Calculated properties

1. PdAl5 intermetallic (No. 140), In(Pd) defect, 1 in 8: PBEsol (remark: doubtful) substitution energy E_sub 3.71 eV
2. In2Si2O7 (C2/m), Zn substituting for In, 1 in 6: PBEsol substitution energy E_sub 2.78 eV
3. titanium tantalum niobium carbide (TiTa2NbC4) (No. 99), Zr(Ta) defect (site 1 of 2), 1 in 8: HSE06 substitution energy E_sub -0.43 eV
4. La2AgP2O (No. 12), Hg(Ag) defect, 1 in 6: HSE06 (remark: doubtful: it includes the strain energy of another functional's geometry) substitution energy E_sub 0.90 eV
5. vanadium germanide (V7Ge) (No. 200), Si(Ge) defect, 1 in 4: r2SCAN substitution energy E_sub -0.41 eV
6. ordered Cd0.25Zn0.75S0.5Se0.5 (No. 8), Au(Cd) defect, 1 in 4: HSE06 (remark: doubtful: it includes the strain energy of another functional's geometry) substitution energy E_sub 2.76 eV
7. tetragonal PbTiO3 (P4mm), Sc substituting for Pb, 1 in 8: r2SCAN+rVV10 substitution energy E_sub -3.66 eV
8. chalcopyrite cadmium tin arsenide (No. 122), Mn(Cd) defect, 1 in 8: r2SCAN substitution energy E_sub -0.13 eV
9. zinc-blende ZnS (F-43m), Mg substituting for Zn, 1 in 16: vdW-DF-C09 (remark: doubtful: it includes the strain energy of another functional's geometry) substitution energy E_sub -1.24 eV
10. Cd5ZnS4Se2 (No. 25), In(Cd) defect (next to 2 S and 2 Se), 1 in 20: r2SCAN+SOC (remark: doubtful: it includes the strain energy of another functional's geometry) substitution energy E_sub 0.95 eV
11. barium iridium oxide (Ba2IrO4) (No. 139), C(O) defect (next to 1 Ir), 1 in 20: GAM (remark: doubtful: it includes the strain energy of another functional's geometry) substitution energy E_sub 5.19 eV
12. hafnium germanide (Hf2Ge) (No. 140), substitutional vanadium impurity at the Ge site, 1 in 8: rev-vdW-DF2 (remark: doubtful: it includes the strain energy of another functional's geometry) substitution energy E_sub 3.01 eV